Computed values

reaction CoCp2* → Co(cyclo[CCHCHCHCH])(Cp)* + H* on Co(0001); harmonic transition-state theory on RPBE//rev-vdW-DF2 (remark: it probably has a faster way to split); log10 of the forward rate constant in s⁻¹ (200 °C) 6.6; log10 of the forward rate constant in s⁻¹ (300 °C) 7.6; log10 of the forward rate constant in s⁻¹ (400 °C) 8.3; log10 of the backward rate constant in s⁻¹ (300 °C, per site at unit coverages) 2.7; log10 of the reaction probability per collision from the gas (300 °C) -9.6
gaseous LaCl2(NEtMe), name: dichloro(ethylmethylamido)lanthanum; B2GP-PLYP-D3(BJ)//ωB97X-D3(BJ) (remark: not checked against measurements); vertical ionization energy 8.32 eV; adiabatic ionization energy 7.53 eV; vertical electron affinity 0.88 eV; adiabatic electron affinity 0.95 eV; anion vertical detachment energy 1.08 eV
amorphous In-Ga-Zn oxide (In:Ga:Zn = 2:1:2), O atom (bonded to 1 In and 2 Zn at 1.87 to 2.09 Å), defect-free, quenched sample 4; LAK on r2SCAN geometries (remark: such values missed their lab check; a learned potential made the glass); quadrupole coupling C_Q of ¹⁷O 4.35 MHz
bare a-InGaZnO$_{4}$, etch step CH2F2(g) → CH2F (on 1 O) + F (on 2 Zn) (CH2F2 breaking its C-F bond), 1.16 nm² cell; r2SCAN+rVV10 (remark: not checked against measurements; one patch of a glass that a learned potential made); adsorption energy before reaction (negative if bound) -0.88 eV; reaction energy (from the separated reactants to the product) -1.75 eV
dissociative electron ionisation of an isolated GaOBr molecule giving neutral GaBr, O⁺ and 2 outgoing electrons; PBE0-D3(BJ)//ωB97X-D3(BJ) (remark: not checked against measurements); thermochemical threshold energy at 0 K 16.81 eV
a-In–Ga–Zn–O with cation ratio In:Ga:Zn = 4:1:1, Ga atom (bonded to 4 O at 1.87 to 1.98 Å), defect-free, quenched sample 1; r²SCAN (remark: such values missed their lab check; a learned potential made the glass); quadrupole coupling C_Q of ⁷¹Ga -27.2 MHz; field-gradient asymmetry η 0.35
Si(111) with one H bonded to every outermost Si atom, etch step (*Si)SiCl3 + HCl(g) → *SiH + SiCl4(g) (HCl breaking the last Si-Si back bond), 1.15 nm² cell; r2SCAN+rVV10 (remark: not checked against measurements); adsorption energy before reaction (negative if bound) -0.20 eV; reaction energy (from the separated reactants to the separated products) -0.52 eV; reaction energy (from the separated reactants to the adsorbed products, before desorption) -0.70 eV; desorption energy of the gaseous product 0.18 eV
hydroxylated α-Al$_{2}$O$_{3}$(0001) slab carrying 15.3 bridging OH groups per square nanometer of surface, intact adsorbed CF2, coverage 0.73 per nm²; r2SCAN on r2SCAN+rVV10 geometries; shift of the vacuum level by the adsorbate (relative to the adsorbate-free surface) 0.72 eV
monoclinic hafnium(IV) oxide, point defect O$_{i}$, charge 0, on the O site with 3 Hf at 2.04 to 2.14 Å; r²SCAN (remark: such values missed their lab check); initial-state O 1s binding-energy shift from the perfect crystal (one atom 0.0 Å from the defect's centre) 2.23 eV; initial-state O 1s binding-energy shift from the perfect crystal (one atom 1.5 Å from the defect's centre) 2.60 eV; initial-state O 1s binding-energy shift from the perfect crystal (one atom 2.5 Å from the defect's centre) -0.12 eV; initial-state O 1s binding-energy shift from the perfect crystal (mean over 2 atoms 2.6 Å from the defect's centre, the lower in value of 2 sorts there) -0.06 eV; initial-state O 1s binding-energy shift from the perfect crystal (one atom 2.6 Å from the defect's centre, the higher in value of 2 sorts there) 0.09 eV; initial-state O 1s binding-energy shift from the perfect crystal (one atom 2.7 Å from the defect's centre) 0.10 eV
the gas-phase reaction InCl3(NH2Me) → InCl3 + MeNH2; a collision-limit estimate on r2SCAN-D4//PBE0-D3(BJ) (remark: not checked against measurements); log10 of an upper bound on the high-pressure rate constant in s⁻¹ (200 °C) 2.8; log10 of an upper bound on the high-pressure rate constant in s⁻¹ (300 °C) 5.4; log10 of an upper bound on the high-pressure rate constant in s⁻¹ (400 °C) 7.3
cubic rocksalt (B1) Ga$_{0.75}$Sc$_{0.25}$N with 2.08% indium substitution on the cation sublattice, stress-free, one quasi-random Ga35Sc12InN48 cell; GGA-PBEsol (remark: the same calculation in HSE06 missed its lab check); calculated band gap (counting any defect levels) 1.43 eV
the reaction Al(acac)Cl2* → Al(acac)Cl* + Cl* on Al/Co-terminated CoAl(110), acac: acetylacetonate; r2SCAN+rVV10//rev-vdW-DF2 (remark: the same calculation in rev-vdW-DF2 missed its lab check; the saddle has no imaginary mode on a rigid slab; the slab's lower magnetic state isn't used); activation barrier from the adsorbed reactant 0.44 eV; energy of the transition state relative to the gas-phase reactant -2.06 eV